Computed values

Compound & Symmetry & Method & Volume-specific absorption cross-section σ_abs/V of a small sphere in H₂O (400–700 nm) [μm²/μm³] & Volume-specific absorption cross-section σ_abs/V of a small sphere in H₂O (700–1350 nm) [μm²/μm³] \\
\hline
Y5As4Te & C2/m & r2SCAN+rVV10 & 9.7 & 6.9 \\